{"formula": "Li3Ga2", "sg": "R-3m", "case": "r2SCAN structure", "xc": "LAK + Boltzmann transport with a constant mean free path", "remark": "the same calculation in r2SCAN missed its lab check", "nH(295 K) from the magnitude of the mean Hall coefficient [×10²² cm⁻³]": 1.96, "295 K Hall mobility per nm of MFP [cm²/Vs]": 2.06}
{"formula": "non-crystalline InGaZnO₄ formed by cooling at 270 kelvin per picosecond", "case": "O atom (bonded to 2 Ga and 1 Zn; 3.23 Å from the defect) at interstitial H (charge -1; as H on metal; nearest metals Ga at 1.6 Å, Zn at 2.3 Å, Zn at 2.5 Å, In at 3.1 Å and Ga at 3.1 Å)", "xc": "r²SCAN", "remark": "such values missed their lab check; a learned potential made the glass; usually not the lowest form at this charge", "¹⁷O quadrupolar coupling constant C_Q [MHz]": 5.57, "quadrupole asymmetry parameter η": 0.85}
{"formula": "RhSi", "sg": "#62", "case": "Ti(Si) defect", "xc": "r²SCAN", "relaxation volume in a 192-site supercell [Å³]": 5.0, "distance from the point-defect atom to the closest rhodium atom [angstrom]": 2.44, "Ti defect-atom offset from the site center, Δr [angstrom]": 0.08, "Q_Bader(Ti), defect atom [e]": 1.51}
{"formula": "single Sc adatom on a free-standing pristine 1H-WSe₂ monolayer", "case": "where it lands", "xc": "r2SCAN+rVV10", "remark": "this method missed its lab check", "distance from the sheet's mid-plane [angstrom]": 3.51}
{"formula": "bimolecular gas-phase abstraction step H + SiH₂Cl₂ → SiH₂Cl + HCl", "xc": "PW6B95-D3(BJ)//ωB97X-D3(BJ)", "enthalpy of reaction at 298 K [kJ mol⁻¹]": 30.3}
{"formula": "a-SiO₂ with a surface OH coverage of 4.1 per nm²", "case": "reaction O-H* + Ru(acac)2(CO)2 → O-Ru(acac)(CO)2* + Hacac (Ru(acac)2(CO)2 = bis(acetylacetonato)dicarbonylruthenium) at a full inhibitor layer of (dimethylamino)trimethylsilane (bound by SiMe3(NMe2) + H* → SiC3H9* + C2H7N; 2.8 per nm²), less one molecule per cell,, 1.45 nm² cell, gas at 10 Pa", "xc": "transition-state theory on optB88-vdW//r2SCAN+rVV10", "remark": "not checked against measurements; one patch of a glass that a learned potential made; the slab has a lower form; with estimated vibrations", "Arrhenius activation energy for desorption of the gaseous product at 250 °C [eV]": 0.89, "common logarithm of k_des in s⁻¹ for the volatile product at 250 °C": 10.4}
{"formula": "amorphous Si₃N₄ surface with 4.3 NH₂ and 4.3 NH groups per nm² after MoOF₄ reacts with N-H* to form N-MoOF₃* and release HF", "case": "reaction MoOF3* + H2 → MoHF3(OH)*, 1.16 nm² cell", "xc": "r2SCAN+rVV10", "remark": "one patch of a glass that a learned potential made; the slab has a lower form", "partial charge of the reacting Mo atom at the transition state from Bader analysis [e]": 2.77, "partial charge of the reacting O atom at the transition state from Bader analysis [e]": -0.88}
{"formula": "Hg at the Σ5 (210)[001] symmetric tilt grain boundary in fcc Al", "case": "one solute atom per 0.89 nm²", "xc": "r²SCAN", "remark": "not checked against measurements", "E(solute at its most stable site on either fracture surface) − E(solute on a substitutional site in bulk Al) [eV]": -1.12}
{"formula": "gas-phase dissociative electron attachment e⁻ + Hthd → (CH3)2CC(OH)CHC(O)C(CH3)3 + CH3⁻", "case": "parent molecule: 2,2,6,6-tetramethyl-3,5-heptanedione (enol)", "xc": "r2SCAN-D4//ωB97X-D3(BJ)", "remark": "not checked against measurements", "0 K thermochemical limit for the reaction [eV]": 2.84}
{"formula": "gas-phase dissociative electron attachment e⁻ + SnMe3(acac) → SnMe2(acac) + CH3⁻", "case": "acac: acetylacetonato", "xc": "ωB97M-V//ωB97X-D3(BJ)", "remark": "not checked against measurements", "0 K thermochemical limit for the reaction [eV]": 2.79}
{"formula": "SiMe2(NMe2)2 adsorbed on bare NiAl(110)", "case": "coverage 1.08 per nm², intact", "xc": "rev-vdW-DF2", "remark": "the same calculation in r2SCAN+rVV10 missed its lab check", "ΔE_ads (negative means binding) [eV]": -1.02}
{"formula": "SiMe2Cl2 adsorbed on Si(100)-(2×1), with one H on each dimer atom", "case": "coverage 0.85 per nm², intact", "xc": "RPBE-D3//r2SCAN+rVV10", "remark": "not checked against measurements", "ΔE_ads (negative means binding) [eV]": -0.30}
{"formula": "gas-phase dissociative electron attachment e⁻ + AlCl2(NHMe) → AlCl(NHMe) + Cl⁻", "xc": "PBE0-D3(BJ)//ωB97X-D3(BJ)", "remark": "not checked against measurements", "0 K thermochemical limit for the reaction [eV]": 1.44}
{"formula": "ZrO₂", "sg": "#29", "case": "Mg(Zr) defect", "xc": "DD-RSH-CAM", "remark": "this charge state isn't settled", "nearest-neighbour Mg–O distance, charge state +2 [angstrom]": 1.96, "Δr(Mg) from the lattice site, q = +2 [angstrom]": 0.32, "nearest-neighbour Mg–O distance, charge state 0 [angstrom]": 1.97, "Δr(Mg) from the lattice site, q = 0 [angstrom]": 0.31, "nearest-neighbour Mg–O distance, charge state -2 [angstrom]": 2.07, "Δr(Mg) from the lattice site, q = -2 [angstrom]": 0.12}
{"formula": "e + Ag(PH₃) → PH₃+ + Ag- + e (ion-pair production, gas phase)", "xc": "CCSD(T)//ωB97X-D3(BJ)", "remark": "not checked against measurements", "0 K thermochemical limit for the reaction [eV]": 8.72}
{"formula": "the reaction Ti(N(CH3)2)2(Cp)* → Ti(N(CH3)2)2* + (Cp)* on N/Ti-terminated TiN(100)", "xc": "rev-vdW-DF2", "remark": "this method puts whole depositions too far uphill", "reaction energy relative to isolated adsorbed species, without coadsorbate interactions [eV]": 0.92}
{"formula": "boron nitride", "sg": "F-43m", "case": "zinc at the boron position, N_defect = 1e20 cm^-3, charge state -1, free-carrier scattering omitted", "xc": "r2SCAN + T-matrix and Boltzmann transport", "remark": "this method missed its lab check on dopants that give free carriers", "lattice thermal conductivity κL at room temperature in the mass-only approximation for defect scattering [W m⁻¹ K⁻¹]": 364}
{"formula": "AlN (wurtzite), Gd content 33.3% of cation sites", "case": "(0001) film at +1% biaxial strain, one quasi-random Al32Gd16N48 cell, lowest unconstrained path found for polarization reversal in 48 formula units", "xc": "r2SCAN+rVV10", "remark": "not checked against measurements", "activation barrier for ferroelectric switching [meV per formula unit]": 29.0}
{"formula": "aqueous [WO3(C6H4O2)(H2O)]²⁻", "case": "distorted octahedral, singlet, ligand bound by 2 phenolic O; ligand, in any protonation state: catecholate", "xc": "ωB97M-V/SMD//B3LYP-D4 with no outer waters", "Wiberg bond order from W to the ligand's phenolic O": 0.44, "lowest W–oxo Wiberg bond index": 1.38, "max WBI(W–O_oxo)": 1.46, "Wiberg index of the tungsten–water bond": 0.13}
{"formula": "amorphous Ga-Zn mixed oxide with a molar Ga-to-Zn ratio of 5:1", "case": "Zn atom (neighbours O at 1.94, 1.95, 1.98 and 2.01 Å; nearest metal Ga at 3.15 Å; 2.33 Å from the defect) at interstitial H (charge 0; as H on metal; nearest metals Zn at 1.8 Å, Zn at 2.3 Å, Ga at 2.5 Å, Ga at 2.9 Å and Ga at 3.1 Å)", "xc": "HSE06 on r2SCAN geometries", "remark": "a learned potential made the glass; this form is never the stable one in HSE06", "Ns↑ − Ns↓ in the atom's PAW sphere [electrons]": -0.002, "l = 1 projected spin population in the atom's PAW augmentation sphere [electrons]": -0.002, "d component of the site-projected spin magnetisation (PAW sphere) [electrons]": 0.007}
{"formula": "cleavage of free WHF₂⁺ into WF₂ and H with the charge retained on the H fragment", "xc": "ωB97M-V//ωB97X-D3(BJ)", "remark": "not checked against measurements; a ground state's spin is unsure", "fragmentation energy at 0 K [eV]": 7.65}
{"formula": "breaking of the Si-O bond in a cluster model of SiO₂, SiF₃-OSi(OSiH₃)₃, on reaction with F⁻ in the aqueous phase", "case": "3 further explicit waters, etchant at 1 mol/L, associative path", "xc": "ωB97M-V/SMD//B3LYP-D4", "remark": "this method missed its lab check", "electronic energy of the reactant complex relative to the isolated reactants [kJ mol⁻¹]": -50.4, "ΔE_elec of the first intermediate (adduct) vs. separated reactants [kJ mol⁻¹]": -124.3, "Eel(TS2, Si–O forming) − Eel(separated reactants) [kJ mol⁻¹]": -107.6, "electronic energy of the second reaction intermediate (adduct) measured from the reactants at infinite separation [kJ mol⁻¹]": -137.1, "electronic energy of the third transition state (3 hydrogen transfers) with respect to the isolated reactants [kJ mol⁻¹]": -89.3, "ΔE_elec of the adduct intermediate Int3 vs. separated reactants [kJ mol⁻¹]": -104.9}
{"formula": "dissociation step *CHCHO → *HCO + *CH on the (0001) facet of Co", "xc": "RPBE//rev-vdW-DF2", "remark": "not checked against measurements", "reaction energy relative to isolated adsorbed species, without coadsorbate interactions [eV]": 0.30}
{"formula": "gaseous WCl5(NHMe2)", "xc": "PBE0-D3(BJ)", "d_min(W-Cl), central atom to ligand [angstrom]": 2.253, "longest center-to-ligand W-Cl distance [angstrom]": 2.329, "W-L bond length (L bound through N) [angstrom]": 2.310, "intrinsic atomic orbital charge on the central W [e]": 1.28, "atoms-in-molecules (AIM) charge of the central W atom [e]": 2.38}
{"formula": "clean Ru(0001) surface", "case": "band of the antisymmetric Ru-O stretch of O bonded to three Ru (4 modes per cell) at the reacting site after the step O2 → O* + O* (O2 dissociates at its O-O bond), 1.0 nm² cell", "xc": "rev-vdW-DF2", "remark": "the product may have lower forms", "average length of the stretching bonds [angstrom]": 2.006}
{"formula": "7.6×10²⁰ cm⁻³ P-doped SiC (polytype 3C, F-43m, Si-site dopant fraction 1.56%)", "case": "periodic array of neutral dopants, at the undoped r2SCAN lattice, no spin-orbit coupling", "xc": "TASK on r2SCAN geometries", "remark": "the same calculation in HSE06 missed its lab check", "calculated shift in band-gap energy when the undoped host is given as many electrons, balanced by a uniform positive background charge [eV]": -0.023, "m*e,opt of the undoped host at matched carrier density with jellium compensation [m₀]": 0.321, "unscreened ħω_p (undoped host, same electron count, jellium background) [eV]": 1.80}
{"formula": "the reaction CH3N(CH)CH2* → CH3N(C)CH2* + H* on Mo(110)", "xc": "r2SCAN+rVV10//rev-vdW-DF2", "remark": "the same calculation in rev-vdW-DF2 missed its lab check", "forward activation barrier from the adsorbed reactant [eV]": 0.56}
{"formula": "GaN", "case": "Si(N) defect, net spin 0 μB at charge +3 and 1 μB at charge +2", "xc": "DD-r2SCAN", "remark": "it has rearranged away from the named sites; one charge is never the lowest (negative U); the same atoms are lower as another defect; such barriers missed their lab check, and real ones can be far lower", "classical electron capture barrier at charge +3 from the configuration coordinate diagram [eV]": 0.83, "Marcus barrier height for electron trapping at the defect with charge +3 [eV]": 0.77, "classical hole-capture energy barrier from the crossing of the configuration-coordinate curves, initial charge +2 [eV]": 0.45, "Marcus barrier height for hole trapping at the defect with charge +2 [eV]": 0.37}
{"formula": "a shorted capacitor of polar (Pca21) Hf0.5Zr0.5O2 (001) between Ti-ended TiN(111) electrodes", "case": "8 cation planes thick, ordered alloy, rock-salt TiN strained to fit the film, abrupt single-domain model, polarization counted from cubic fluorite, with 1/2 O removed for each outermost cation at its top interface, polarized toward the top interface, planes counted from the interface that the polarization points away from", "xc": "r2SCAN+rVV10", "remark": "not checked against measurements; the film became distorted at an interface", "average cation charge from Bader analysis in cation layer 7 [e]": 2.54, "average cation charge from Bader analysis in cation layer 8 [e]": 1.66}
{"formula": "conversion of HF and Si(OH)₃(SiH₂OH) to SiH₃(OH) and SiF(OH)₃ in an aqueous medium", "case": "undissociated molecules at 1 mol/L in pure water, no explicit solvent", "xc": "ωB97M-V/C-PCM//B3LYP-D4", "remark": "checked against only a few measurements", "ΔG of reaction (25 °C) [kJ mol⁻¹]": -174.5}
{"formula": "an extra Mo atom in porous organosilicate glass (SiCOH) with two methyl groups to three Si", "case": "charge 0, mean over cells' lowest sites", "xc": "r²SCAN", "remark": "the glass is a bond-switching model", "net Bader charge of Mo [e]": 1.00, "total magnetization [Bohr magnetons]": 4}
{"formula": "one Pd atom on free-standing monolayer 1H-MoS2 with a 21.8° tilt boundary of pentagons and heptagons, with S-S bonds", "xc": "RPBE on r2SCAN+rVV10 geometries", "remark": "not checked against measurements; a trap on the path costs more to leave; assumes that the spin changes freely; leaving the opening costs more", "cross-layer diffusion barrier starting at the landing site [eV]": 0.74}